Simulation summary

With DFT-HSE06, we obtain for ordered Cs₁.₅K₀.₅LiSb [Pm, #6] a ΔH_mix relative to K₂LiSb (Cmcm) and Cs₂LiSb (Cmcm) of 9.788 meV atom⁻¹.